Computed values

When Pt substituting for P in CuPN2 [I-42d] (10% Pt) is calculated with HISS (remark: doubtful: the cell isn't fully relaxed), the computed largest energy gap near the Fermi level is 1.952 eV, the computed HOMO-LUMO gap is 1.344 eV, the total magnetization of the cell is 1 μB and the highest spin moment of any atom is 0.553 μB.
We ran PBEsol0 on a Sn(Si) center (site 2 of 5) in rhombohedral GeSi13 [R3, #146] (1 in 39) and found that its computed largest energy gap near the Fermi level is 1.642 eV and its computed HOMO-LUMO gap is 1.642 eV.